| Crystal | Symmetry | System | Functional | Result |
|---|---|---|---|---|
| Ir$_{2}$GeSi$_{2}$ | No. 139 | - | DFT-PBEsol | electronic density of states near the Fermi level (within about 0.2 eV) 0.367 states/eV per atom |
| TaV$_{2}$MoO$_{6}$ | No. 146 | +1% [0001] uniaxial strain | WC | electronic density of states near the Fermi level (within about 0.2 eV) 0.398 states/eV per atom; spin polarization near the Fermi level 74.76 %; maximum spin magnetic moment on a single atom 1.167 μB |
| SrPbRu$_{2}$O$_{6}$ | No. 38 | - | DFT-PBEsol | electronic density of states near the Fermi level (within about 0.2 eV) 0.552 states/eV per atom |
| Mg$_{2}$TlGa | No. 216 | - | PBEsol+D3(BJ)-ATM | electronic density of states near the Fermi level (within about 0.2 eV) 0.377 states/eV per atom |